Computed values

formula, symmetry, case, method, remark, substitution energy [eV]
MgBaNa2P2O8, P-3, "O-site N (5-fold site), on 1 of 24 sublattice sites", vdW-DF-C09, doubtful: it includes the strain energy of another functional's geometry, 5.11
Mg2Cd2STe3, P1, "As substituting for Te (next to 3 Cd and 1 Mg), 1 in 12", MACE-MPA-0+D3(BJ) (machine-learned potential), -, 0.91